1. non-polar orthorhombic Hf0.5Zr0.5O2 (space group Pbcn) co-doped with 6.25 cat.% Ba and 6.25 cat.% W, zero stress, one Hf14Zr14Ba2W2O64 special quasirandom structure (SQS): HSE06 on r²SCAN+rVV10 geometries (remark: not checked against measurements) calculated VBM–CBM gap (counting any defect levels) 4.27 eV
2. non-crystalline InGaZnO4, Ga atom (with a share of the trapped electrons; neighbours O at 1.85, 1.85 and 2.03 Å; nearest metal Ga at 2.49 Å; 1.55 Å from the defect) at an O vacancy holding one H (charge -1; as H on metal; the missing O was bonded to 2 Ga and 1 Zn; nearest metals Ga at 1.5 Å, Ga at 1.5 Å, Zn at 2.0 Å, Zn at 3.8 Å and In at 3.8 Å): DFT-r2SCAN (remark: such values missed their lab check; a learned potential made the glass; metals trap two of the electrons, and in HSE06 such forms are almost never as stable as charge +1; the sign means little, as η is near 1) NQCC C_Q for Ga-71 31.6 MHz, EFG asymmetry parameter η 0.94
3. CH3CH(ads) → CH2CH(ads) + H(ads) on the Ir(100) surface: rev-vdW-DF2 (remark: not checked against measurements) reaction energy for separately adsorbed reactants and products -0.51 eV
4. amorphous GaZnO_x (Ga/Zn = 1/2), O atom (neighbours Ga at 1.91 Å (which has 4 O), Zn at 2.01 Å (3 O), Zn at 2.01 Å (4 O), Zn at 2.01 Å (4 O); 2.94 Å from the defect) at an O vacancy holding one H (charge +1; as H on metal; the missing O was bonded to 1 Ga and 3 Zn; nearest metals Zn at 1.7 Å, Zn at 2.3 Å, Zn at 2.5 Å, Zn at 2.6 Å and Ga at 3.3 Å): LAK on r²SCAN geometries (remark: such values missed their lab check; a learned potential made the glass; includes a lasting rearrangement of the glass) nuclear quadrupole coupling constant C_Q of ¹⁷O 2.15 MHz, EFG asymmetry parameter η 0.67
5. Pca2₁ HfO2 with Al on 6.25% and Ta on 6.25% of the cation sites, lattice-matched to the polar phase's (001) plane under 0% biaxial strain, own minimum-energy orientation, cation disorder from a single Hf28Al2Ta2O64 SQS: HSE06 on r²SCAN+rVV10 geometries (remark: not checked against measurements) energy relative to the polar orthorhombic Pca2_1 film -0.1 meV per formula unit
6. Si0.5Ge0.5(100)-(2×1):H with one H per dimer atom, surface Si atom (bonded to 3 Ge, and to Al of the adsorbate; level with the adsorbate-free surface's top heavy atom) beside the adsorbed product of the step Si-H* + AlMe3 → Si-AlMe2* + CH4, at a coverage of 0.82/nm²: r²SCAN on r²SCAN+rVV10 geometries (remark: one random arrangement of the alloy; the product may have lower forms) net Bader charge of the silicon atom in the ground state -0.27 e, final-state partial charge on Si from Bader analysis, including the charge of the core hole -0.94 e
7. inward diffusion of F at the Si-terminated (021) facet of C49-TiSi2, axes a < c < b, 1.2 F atoms/nm², from its most stable site up to 2.37 Å deep to that 2.37 to 4.73 Å deep: r²SCAN+rVV10 + harmonic transition-state theory on rescaled rev-vdW-DF2 geometries and vibrations (remark: not checked against measurements; the real surface would probably be partly covered by its own adatoms; a host atom moved far off its site; metastable, as a structure with a displaced host atom lies lower; a lower route may have been missed) lg(k/s⁻¹) at 200 °C 0.9, lg(k/s⁻¹) at 300 °C 3.0, lg(k/s⁻¹) at 400 °C 4.4
8. the reaction (CH3)3CNH2* → CH3C(CH2)(CH3)NH2* + H* on Mo(110) precovered with 10.7 F per nm², 1.12 nm² cell: r²SCAN+rVV10//rev-vdW-DF2 (remark: the same calculation in rev-vdW-DF2 missed its lab check on clean surfaces' barriers; the layer has a lower arrangement that the search missed; the layer rearranges into a higher form than its reference, and a lower one may exist) change in transition-state energy from the clean surface, with both energies relative to the gas 0.03 eV
9. originally bare (1-102) face of alpha-Al2O3 with 6.6 oxygen atoms removed per square nanometer and 2 Cl put in place of each, removal of one surface atom as AlCl3(g), lateral cell area of 1.22 nm²: rev-vdW-DF2//r²SCAN+rVV10 (remark: not checked against measurements; a rebuilt layer, which a real surface needn't reach; an upper bound) minimum removal energy over the sites sampled, any ligands coming from the surface 1.23 eV
10. In-Ga-Zn oxide (amorphous, 2:3:1 metal atomic ratio), O atom (bonded to 3 Ga; 3.06 Å from the defect) at an O vacancy (charge 0; the missing O was bonded to 2 In and 2 Ga; nearest metals Ga at 1.6 Å, In at 2.0 Å, In at 2.2 Å, Ga at 2.2 Å and Zn at 3.5 Å): DFT-r2SCAN (remark: such values missed their lab check; a learned potential made the glass) nuclear quadrupole coupling constant C_Q of ¹⁷O 6.20 MHz, EFG asymmetry parameter η 0.08
11. one molybdenum atom adsorbed on a 1T-phase SnS2 monolayer: transition-state theory on PBEsol with r²SCAN+rVV10's prefactor (remark: the same calculation in r2SCAN+rVV10 missed its lab check on barriers; assumes that the spin changes freely along the path) jump rate per path along the easiest diffusion direction at 25 °C 3.3e-17 s⁻¹, jump rate per path along the easiest diffusion direction at 100 °C 2.8e-11 s⁻¹, jump rate per path along the easiest diffusion direction at 250 °C 0.00016 s⁻¹, jump rate per path along the easiest diffusion direction at 400 °C 0.92 s⁻¹
12. monoclinic hafnium oxide, defect pair of sulfur on the oxygen site and carbon on the oxygen site, charge +1, spin 1/2, on the O site with 3 Hf at a mean 2.08 Å and the O site with 3 Hf at a mean 2.08 Å, about C1 symmetry, nucleus: Hf with 6 O at 2.04 to 2.29 Å and 1 S at 2.62 Å, 3.44 Å from the atom with the most spin: PBEsol on HSE06 geometries (remark: the isotropic part lacks core polarization) isotropic component of the ¹⁷⁷Hf hyperfine tensor 40.0 MHz, ¹⁷⁷Hf anisotropic hyperfine parameter b (A∥ = a + 2b) 5.10 MHz
13. Al3Zr (space group Pm-3m), interstitial C next to a vacancy of Zr: LAK + defect scattering theory (remark: not checked against measurements) residual resistivity per atomic percent in the dilute limit 19.2 μΩ cm per at.%
14. adsorbed layer of Ni atoms on Al-terminated NiAl(100), simulation cell of 1.0 nm² in the surface plane: rev-vdW-DF2 (remark: not checked against measurements) E_f per adsorbate at 1.0 nm⁻² (average, referenced to bulk Ni) -0.21 eV, E_f per adsorbate at 10.0 nm⁻² (average, referenced to bulk Ni) -0.29 eV, E_f per adsorbate at 12.1 nm⁻² (average, referenced to bulk Ni) -0.27 eV, E_f per adsorbate at 23.1 nm⁻² (average, referenced to bulk Ni) -0.02 eV
15. anatase (titanium dioxide), manganese on the titanium site, charge -1, spin 2, about D2d symmetry, nucleus: Mn with 6 O at 1.90 to 2.02 Å, part of the defect and with the most spin: r²SCAN on HSE06 geometries (remark: not checked against measurements) ⁵⁵Mn NQCC (eQV_zz/h) 38.1 MHz
16. Ti(0001) with its terrace covered by 7.6 F per nm², etch step *TiF2 + *F → TiF3(g) (the Ti is an adatom, and takes F from the terrace), lateral cell area of 1.19 nm²: RPBE//r²SCAN+rVV10 (remark: not checked against measurements; its electronic state is in doubt; r2SCAN+rVV10's magnetism here may be an artefact; the open-shell product is less sure) energy change of reaction through to fully separated products 2.55 eV, desorption energy (E_des) of the gas-phase product 1.99 eV
17. α-cristobalite SiO2(101) with 4.9 single silanols per nm², band of the C-C stretch of CH3 bonded to C (mixed with the rock of CH3 bonded to C; skeletal bend at C bonded to three C and N; the highest in wavenumber of 3 such; 4 modes per cell) at the reacting site after the step O-H* + Mo(NtBu)2(NMe2)2 → O-Mo(NtBu)2(NMe2)* + HNMe2, 1.6 nm² cell: r²SCAN+rVV10 (remark: such values missed their lab check in r2SCAN+rVV10; the product may have lower forms) minimum harmonic wavenumber among the band's modes 1228 cm-1, max. harmonic freq. in the band 1241 cm-1
18. gallium arsenide, defect pair of zinc on the gallium site and sulfur on the arsenic site, minimum-energy configuration at every charge state: DFT-HSE06 diagonal component of the isotropic elastic dipole tensor, P_11 = P_22 = P_33 (charge state 0, positive for lattice expansion) -2.0 eV
19. Cu2Al3 (space group P-3m1), free-standing 0.74 nm diameter [2-1-10] nanowire, 12 atoms per repeat, as Al7Cu5: PBEsol on rescaled r²SCAN geometries (remark: partly reconstructed from the ideal cut) density of states at the Fermi level 0.325 states/(eV atom)
20. argutite (germanium dioxide), vanadium on the germanium site, charge -1, spin 1, about D2h symmetry, nucleus: O with 3 Ge at 1.86 to 1.93 Å, 3.46 Å from the atom with the most spin, mean of 4 alike: r²SCAN on HSE06 geometries (remark: in a test radical the isotropic part was over 25% off the all-electron value) isotropic ¹⁷O hyperfine constant A_iso -2.52 MHz, axial component of the ¹⁷O hyperfine tensor, (A∥ − A_iso)/2 -0.25 MHz
21. oxidative addition IrCl(CO)3(g) + HI(g) → IrHClI(CO)3(g): ωB97X-D3(BJ) (remark: the path may end in a higher isomer of the product) internuclear distance R(I-H) of the ruptured bond in the reaction product 4.31 angstrom, Mayer bond order (MBO) of the cleaved I–H bond in the product 0.13, Ir–I internuclear separation for the product's new bond 2.72 angstrom, Mayer bond order of the new Ir-I bond in the product 0.56, Ir–H internuclear separation for the product's new bond 1.60 angstrom, Mayer bond order of the new Ir-H bond in the product 0.76
22. bare AlN (11-20) surface, reaction GaCl3(g) → GaCl2* + Cl* (dissociative adsorption; GaCl2 goes to the Al atom and Cl to the N atom) at two bonded surface atoms (bare Al and bare N), periodic cell with a 1.07 nm² cross section: rev-vdW-DF2//r²SCAN+rVV10 (remark: not checked against measurements) E_ads before reaction (negative = bound) -3.23 eV
23. gas-phase protolysis SiH(N(CH3)2)3 + CH3SH → SiH(N(CH3)2)2(SCH3) + HN(CH3)2: ωB97X-D3(BJ) bond length r(Si–N) (reactant 1, reacting bond) 1.72 angstrom, Mayer bond order in reactant 1 of the Si–N bond involved in the reaction 1.14, Hirshfeld partial charge on the Si atom of the first reactant 0.41 e, length of the hydrogen–sulfur bond that reacts in the second reactant 1.34 angstrom, H–S Mayer bond order in the second reactant (reacting bond) 0.98
24. In-Ga-Zn oxide (amorphous, 4:1:1 metal atomic ratio), Ga atom (bonded to 4 O; 3.56 Å from the defect) at an O vacancy holding one H (charge +1; as H on metal; the missing O was bonded to 2 In, 1 Ga and 1 Zn; nearest metals Ga at 1.6 Å, Zn at 2.1 Å, In at 2.4 Å, In at 2.5 Å and Ga at 3.2 Å): DFT-r2SCAN (remark: not checked against measurements; a learned potential made the glass; without the cell's charged background, about 0.2 eV higher per unit of positive charge; with the core hole its sign may differ) initial-state ΔBE(Ga 1s) vs. the Ga mean in the defect-free film -0.23 eV, defect-induced initial-state shift in the Ga 1s binding energy of the same atom -0.04 eV